First-principles data

When MnSnWO₆ (P3̄1c, No. 163) is calculated with r2SCAN+U, the electrons per atom (filled shells, W 5d) is 2.9, the band centre from the valence band top (filled shells, W 5d) is -5.05 eV, the electrons per atom (filled shells, O 2p) is 5.0 and the band centre from the valence band top (filled shells, O 2p) is -3.29 eV.
We ran HSE06 hybrid DFT on Sn₅Se₅S (C2/m, No. 12) and found that its computed band gap is 0.00 eV.
When Mn3OF8 (P-1) is calculated with r2SCAN+U shifted to the HSE06 gap, the refractive index at long wavelengths is 1.91, the electronic permittivity is 3.63, the refractive index at 589 nm is 2.03, the birefringence at long wavelengths is 0.212, the birefringence at 589 nm is 0.351 and the onset of direct absorption at 1 per μm is 2.01 eV.
We ran r2SCAN meta-GGA on C₁₂H₈AgN₃O₃S (P1̄, No. 2) and found that its r2SCAN gap without the coupling is 2.14 eV.
We ran r2SCAN+U on La₄Mn₃TiO₁₂ (P1̄, No. 2) and found that its electrons per atom (filled shells, Ti 3d) is 1.9, its band centre from the valence band top (filled shells, Ti 3d) is -4.80 eV, its electrons per atom (filled shells, O 2p) is 4.9 and its band centre from the valence band top (filled shells, O 2p) is -3.87 eV.
We ran r2SCAN meta-GGA on AcPd₄Al (Cmmm, No. 65) and found that its formation energy is -0.88 eV/atom.
We ran r2SCAN+U on Li₂CoMn(PO₄)₂ (P2₁/m, No. 11) and found that its formation energy is -2.40 eV/atom.
We ran r2SCAN+U on Na₃LiMo₂O₆ (P1̄, No. 2) and found that its hole mass (at 8° from [1−10]) is 2.4 m_e, its hole mass (at 19° from the normal to the ab plane) is 8.8 m_e and its hole mass (at 9° from [111]) is 14 m_e.